Computed values

crystal; case; method; remark; result
gaseous Ti(OiPr)3; name: triisopropoxotitanium; binary-encounter-Bethe (BEB) theory on G0W0 levels//ωB97X-D3(BJ); not checked against measurements; "maximum total EI cross section 36.1 Å²; electron kinetic energy at the ionisation cross-section peak (E_peak) 78 eV"
gaseous WOCl4; name: tetrachlorooxotungsten; binary-encounter-Bethe (BEB) theory on G0W0 levels//ωB97X-D3(BJ); not checked against measurements; "maximum total EI cross section 19.0 Å²; electron kinetic energy at the ionisation cross-section peak (E_peak) 73 eV"
gaseous Al(SH); name: (sulfanyl)aluminium; binary-encounter-Bethe (BEB) theory on Hartree-Fock orbitals with an ωB97M-V threshold; this method missed its lab check; maximum total EI cross section 8.08 Å²
gaseous Si(OMe)3(OCH2CF3); name: trimethoxy(2,2,2-trifluoroethoxy)silane; binary-encounter-Bethe (BEB) theory on Hartree-Fock orbitals with an ωB97M-V threshold; this method missed its lab check; maximum total EI cross section 22.0 Å²
gaseous styrene; -; binary-encounter-Bethe (BEB) theory on G0W0 levels//ωB97X-D3(BJ); this method missed its lab check; maximum total EI cross section 19.2 Å²
gaseous In(MeCp); name: (methylcyclopentadienyl)indium; binary-encounter-Bethe (BEB) theory on Hartree-Fock orbitals with an ωB97M-V threshold; this method missed its lab check; maximum total EI cross section 18.1 Å²
gaseous SnMeEt; name: ethyl(methyl)tin; binary-encounter-Bethe (BEB) theory on Hartree-Fock orbitals with an ωB97M-V threshold; this method missed its lab check; maximum total EI cross section 13.4 Å²
gaseous AlBr3(NHMe2); name: tribromo(dimethylamine)aluminium; binary-encounter-Bethe (BEB) theory on Hartree-Fock orbitals with an ωB97M-V threshold; this method missed its lab check; maximum total EI cross section 21.7 Å²
gaseous n-C5H12; name: pentane; binary-encounter-Bethe (BEB) theory on G0W0 levels//ωB97X-D3(BJ); this method missed its lab check; maximum total EI cross section 15.0 Å²
gaseous SiHFClI; name: chlorofluoroiodosilane; binary-encounter-Bethe (BEB) theory on G0W0 levels//ωB97X-D3(BJ); this method missed its lab check; maximum total EI cross section 12.3 Å²
gaseous SeOBr2; name: dibromooxoselenium; binary-encounter-Bethe (BEB) theory on Hartree-Fock orbitals with an ωB97M-V threshold; this method missed its lab check; maximum total EI cross section 11.9 Å²
gaseous ZrS; name: zirconium monosulfide; binary-encounter-Bethe (BEB) theory on G0W0 levels//ωB97X-D3(BJ); "not checked against measurements; a ground state's spin is unsure; spin-contaminated"; "maximum total EI cross section 11.3 Å²; electron kinetic energy at the ionisation cross-section peak (E_peak) 50 eV"
gaseous CrCp(CO)2(NO); name: dicarbonyl(cyclopentadienyl)(nitrosyl)chromium; binary-encounter-Bethe (BEB) theory on Hartree-Fock orbitals with an ωB97M-V threshold; "not checked against measurements; its ionization threshold is unsure"; "maximum total EI cross section 21.3 Å²; electron kinetic energy at the ionisation cross-section peak (E_peak) 88 eV"
gaseous ReOF; name: fluorooxorhenium; binary-encounter-Bethe (BEB) theory on G0W0 levels//ωB97X-D3(BJ); not checked against measurements; "maximum total EI cross section 8.01 Å²; electron kinetic energy at the ionisation cross-section peak (E_peak) 86 eV"
gaseous In(dmp); name: (3-dimethylaminopropyl)indium; binary-encounter-Bethe (BEB) theory on G0W0 levels//ωB97X-D3(BJ); this method missed its lab check; maximum total EI cross section 22.5 Å²
gaseous Se(NMe2); name: (dimethylamido)selenium; binary-encounter-Bethe (BEB) theory on G0W0 levels//ωB97X-D3(BJ); this method missed its lab check; maximum total EI cross section 13.1 Å²
gaseous HfF2Cl2; name: dichlorodifluorohafnium; binary-encounter-Bethe (BEB) theory on G0W0 levels//ωB97X-D3(BJ); not checked against measurements; "maximum total EI cross section 12.2 Å²; electron kinetic energy at the ionisation cross-section peak (E_peak) 84 eV"
gaseous In(acac); name: (acetylacetonato)indium; binary-encounter-Bethe (BEB) theory on Hartree-Fock orbitals with an ωB97M-V threshold; this method missed its lab check; maximum total EI cross section 17.9 Å²
gaseous Ni(CO)3(PH3); name: tricarbonyl(phosphine)nickel; binary-encounter-Bethe (BEB) theory on G0W0 levels//ωB97X-D3(BJ); not checked against measurements; "maximum total EI cross section 17.6 Å²; electron kinetic energy at the ionisation cross-section peak (E_peak) 94 eV"
gaseous GaOCl; name: chlorooxogallium; binary-encounter-Bethe (BEB) theory on Hartree-Fock orbitals with an ωB97M-V threshold; this method missed its lab check; maximum total EI cross section 7.42 Å²
gaseous Si(NSi2H6); name: (disilylamido)silicon; binary-encounter-Bethe (BEB) theory on Hartree-Fock orbitals with an ωB97M-V threshold; this method missed its lab check; maximum total EI cross section 13.7 Å²
gaseous GeH2Me; name: dihydrido(methyl)germanium; binary-encounter-Bethe (BEB) theory on G0W0 levels//ωB97X-D3(BJ); this method missed its lab check; maximum total EI cross section 8.02 Å²
gaseous SiH2Et; name: ethyldihydridosilicon; binary-encounter-Bethe (BEB) theory on G0W0 levels//ωB97X-D3(BJ); this method missed its lab check; maximum total EI cross section 10.6 Å²
gaseous SbBr2(NH2); name: amidodibromoantimony; binary-encounter-Bethe (BEB) theory on Hartree-Fock orbitals with an ωB97M-V threshold; this method missed its lab check; maximum total EI cross section 14.4 Å²
gaseous BH(CO); name: carbonylhydridoboron; binary-encounter-Bethe (BEB) theory on Hartree-Fock orbitals with an ωB97M-V threshold; this method missed its lab check; maximum total EI cross section 5.01 Å²
gaseous MgCp(SMe); name: (cyclopentadienyl)(methanethiolato)magnesium; binary-encounter-Bethe (BEB) theory on G0W0 levels//ωB97X-D3(BJ); this method missed its lab check; maximum total EI cross section 22.2 Å²
gaseous SbI3; name: antimony triiodide; binary-encounter-Bethe (BEB) theory on Hartree-Fock orbitals with an ωB97M-V threshold; this method missed its lab check; maximum total EI cross section 19.9 Å²
gaseous BMe2(OH); name: hydroxydimethylborane; binary-encounter-Bethe (BEB) theory on Hartree-Fock orbitals with an ωB97M-V threshold; this method missed its lab check; maximum total EI cross section 9.22 Å²
gaseous ScCl2(NMe2); name: dichloro(dimethylamido)scandium; binary-encounter-Bethe (BEB) theory on Hartree-Fock orbitals with an ωB97M-V threshold; not checked against measurements; "maximum total EI cross section 17.0 Å²; electron kinetic energy at the ionisation cross-section peak (E_peak) 74 eV"
gaseous CrO; name: chromium monoxide; binary-encounter-Bethe (BEB) theory on G0W0 levels//ωB97X-D3(BJ); not checked against measurements; "maximum total EI cross section 6.20 Å²; electron kinetic energy at the ionisation cross-section peak (E_peak) 86 eV"
gaseous HfI(NMe2)3; name: tris(dimethylamido)iodohafnium; binary-encounter-Bethe (BEB) theory on G0W0 levels//ωB97X-D3(BJ); not checked against measurements; "maximum total EI cross section 36.5 Å²; electron kinetic energy at the ionisation cross-section peak (E_peak) 68 eV"
gaseous BH(NEtMe); name: (ethylmethylamido)hydridoboron; binary-encounter-Bethe (BEB) theory on G0W0 levels//ωB97X-D3(BJ); this method missed its lab check; maximum total EI cross section 13.6 Å²